First-principles data

Compound & Case & Theory & Remark & Segregation energy from a substitutional site in bulk Ru (negative if bound) (most stable site) [eV] \\
\hline
hcp-Ru STGB (11-24)[1-100] with Cl solute & 1 solute atom per 0.65 nm² & RPBE & the same calculation in r2SCAN missed its lab check & -1.71 \\